DFT results

In2Bi2Sb2Te9 (#12) / rVV10 / density of states N(E) averaged over approximately EF ± 0.4 eV 0.292 states/eV per atom / Voigt–Reuss–Hill shear modulus 14.26 GPa / Young's modulus E in the Hill approximation 37.47 GPa / Poisson's ratio (Voigt–Reuss–Hill average) 0.314
rocksalt InTe, neutral In on the Te site, 32 atoms/cell / DFT-LDA / density of states N(E) averaged over approximately EF ± 0.4 eV 0.414 states/eV per atom
HgZn4S2Te3 (R3m), neutral S vacancy (site 1 of 2), 40-atom cell / GGA-PBEsol (remark: doubtful) / net magnetic moment of the simulation cell (spin only) 0.146 Bohr magnetons / largest local spin magnetic moment μ_spin 0.011 Bohr magnetons
CrCa3N3 (#63), (001) facet, 12.5 Å slab / r2SCAN+rVV10 (remark: doubtful: the cells may be in different spin or electronic states, so their differences needn't come from the stated change) / net spin moment 0.03 μB per atom
LaRhNiSnSb (P4/nmm), neutral Rh-on-Sn antisite, 30-atom cell / r2SCAN+SOC / density of states N(E) averaged over approximately EF ± 0.4 eV 0.681 states/eV per atom
VNi (P4/mmm), (110) surface, 7.0 Å film / r²SCAN / density of states N(E) averaged over approximately EF ± 0.2 eV 1.409 states/eV per atom
AuNb4SiC2 (#187), C-site P, 1-in-8 replacement / MS2 / density of states N(E) averaged over approximately EF ± 0.4 eV 0.489 states/eV per atom
Nb2TaC2 (#166), Nb-site Mo, 1-in-14 replacement / vdW-DF2 / density of states N(E) averaged over approximately EF ± 0.4 eV 0.434 states/eV per atom